Computed values

antipolar orthorhombic (Pbca) ZrO2 with uncompensated vacancies on 1.56% of the O sites, clamped to the polar phase's (001) plane at 0% biaxial strain, in its own lowest orientation, Zr32O63 cell
functional: r2SCAN+rVV10
mean qB(Zr): 2.65 e
mean qB(O): -1.35 e